First-principles data

[optB88-vdW] hexagonal Nb2Se3Te (space group P-6m2, hexagonal), arsenic replacing tellurium (AsTe), 1 in every 6 substituted (remark: doubtful: it includes the strain energy of another functional's geometry): energy of substitution = 0.59 eV
[r2SCAN] orthorhombic Nb10Pd2Ta3Ti (space group Pmmm, orthorhombic): ρ_calc = 10.33 g/cc, average distance from each atom to its closest neighbor = 2.827 angstrom, unit cell dimension a = 6.510 angstrom, b lattice parameter = 6.530 angstrom, unit-cell edge length c = 6.554 angstrom, average nearest-neighbor distance around Ta (CN = 8) = 2.827 angstrom